Simulation summary

Formula	Method	Remark	Result
lone iridium adatom at a B step on Ir(111) whose edge has silicon in every second site	transition-state theory on RPBE with r2SCAN+rVV10's prefactor	the same calculation in r2SCAN+rVV10 missed its lab check on barriers; the adatom is metastable, as it's lower once it enters or rearranges the surface; the added element's arrangement is assumed	rate per path of hopping on the terrace (25 °C) 820000 s⁻¹; rate per path of hopping on the terrace (100 °C) 1.7e+07 s⁻¹; rate per path of hopping on the terrace (250 °C) 5.3e+08 s⁻¹; rate per path of hopping on the terrace (400 °C) 3.6e+09 s⁻¹
isolated Ru adatom at the B step of Ru(0001) (triangular microfacet) whose edge row has Al in every third site	transition-state theory on RPBE with PBEsol's prefactor	the same calculation in r2SCAN+rVV10 missed its lab check on barriers; functionals disagree on its spin; the added element's arrangement is assumed	rate per path of hopping on the terrace (25 °C) 0.21 s⁻¹; rate per path of hopping on the terrace (100 °C) 96 s⁻¹; rate per path of hopping on the terrace (250 °C) 100000 s⁻¹; rate per path of hopping on the terrace (400 °C) 4.8e+06 s⁻¹
single Mo adatom at a triangular-microfacet step edge (B step) on the (111) face of Pt	transition-state theory on PBEsol	the same calculation in r2SCAN+rVV10 missed its lab check on barriers; the adatom is metastable, as it's lower once it enters or rearranges the surface	rate per path of hopping on the terrace (25 °C) 5.6e+06 s⁻¹; rate per path of hopping on the terrace (100 °C) 8.8e+07 s⁻¹; rate per path of hopping on the terrace (250 °C) 2e+09 s⁻¹; rate per path of hopping on the terrace (400 °C) 1.2e+10 s⁻¹
Rh/Rh(111), single adatom at an A-type step with alternating Rh and In edge atoms	transition-state theory on r2SCAN+rVV10 with PBEsol's prefactor	this method missed its lab check on barriers; the slab's magnetism may be an artefact; the added element's arrangement is assumed	rate per path of hopping on the terrace (25 °C) 1.9e+09 s⁻¹; rate per path of hopping on the terrace (100 °C) 7.9e+09 s⁻¹; rate per path of hopping on the terrace (250 °C) 4e+10 s⁻¹; rate per path of hopping on the terrace (400 °C) 9.7e+10 s⁻¹
single Ru adatom at a triangular-microfacet step edge (B step) on the (111) face of Ni	transition-state theory on RPBE	the same calculation in r2SCAN+rVV10 missed its lab check on barriers; the adatom is metastable, as it's lower once it enters or rearranges the surface	rate per path of hopping on the terrace (25 °C) 8.5e+10 s⁻¹
one adsorbed Cu atom at a step along the close-packed direction of Cu(100) with an alternating Cu–Mg edge	transition-state theory on PBEsol with r2SCAN+rVV10's prefactor	the same calculation in r2SCAN+rVV10 missed its lab check on barriers; the adatom is metastable, as it's lower once it enters or rearranges the surface; the added element's arrangement is assumed	rate per path of hopping on the terrace (25 °C) 52 s⁻¹; rate per path of hopping on the terrace (100 °C) 7800 s⁻¹; rate per path of hopping on the terrace (250 °C) 2.4e+06 s⁻¹; rate per path of hopping on the terrace (400 °C) 5.7e+07 s⁻¹
stepped Mo(110) surface with a single Pt adatom at a close-packed step	transition-state theory on r2SCAN+rVV10	this method missed its lab check on barriers; the slab's magnetism may be an artefact	rate per path of hopping on the terrace (25 °C) 30 s⁻¹; rate per path of hopping on the terrace (100 °C) 3900 s⁻¹; rate per path of hopping on the terrace (250 °C) 1e+06 s⁻¹; rate per path of hopping on the terrace (400 °C) 2.2e+07 s⁻¹
single Ag adatom at a step along the close-packed direction of Ag(100)	transition-state theory on RPBE with r2SCAN+rVV10's prefactor	the same calculation in r2SCAN+rVV10 missed its lab check on barriers	rate per path of hopping on the terrace (25 °C) 1.4e+06 s⁻¹; rate per path of hopping on the terrace (100 °C) 2.5e+07 s⁻¹; rate per path of hopping on the terrace (250 °C) 6.7e+08 s⁻¹; rate per path of hopping on the terrace (400 °C) 4.2e+09 s⁻¹
stepped W(110) surface with a single Ag adatom at a close-packed step	transition-state theory on r2SCAN+rVV10	this method missed its lab check on barriers; the slab's magnetism may be an artefact	rate per path of hopping on the terrace (25 °C) 3.7e+08 s⁻¹; rate per path of hopping on the terrace (100 °C) 1.8e+09 s⁻¹; rate per path of hopping on the terrace (250 °C) 1.1e+10 s⁻¹; rate per path of hopping on the terrace (400 °C) 2.9e+10 s⁻¹
single Ru adatom at an A step (with a square microfacet) of fcc Co(111)	transition-state theory on r2SCAN+rVV10 with RPBE's prefactor	this method missed its lab check on barriers; only a scale, as the barrier is under 3 kT	rate per path of hopping on the terrace (25 °C) 5e+11 s⁻¹; rate per path of hopping on the terrace (100 °C) 6.6e+11 s⁻¹; rate per path of hopping on the terrace (250 °C) 9e+11 s⁻¹; rate per path of hopping on the terrace (400 °C) 1.1e+12 s⁻¹